First-principles data

Within DFT-HSE06, interstitial H near the interface of pseudomorphic Ge on Si(001) (interface 1, 5.8 Å deep in Ge, 2 bonded Ge neighbours when charged +1, 1 when charged -1) (remark: one site in one model; a metastable level; a charge may be bound only by the small cell; this method missed its lab check) is found to have a vertical transition level relative to the Ge valence band maximum, q = 0 → +1 of 0.22 eV, a Franck-Condon shift in the final state of the 0 → +1 charge transition of 0.02 eV and a ΔQ (+1/0) of 0.9 amu^½ Å.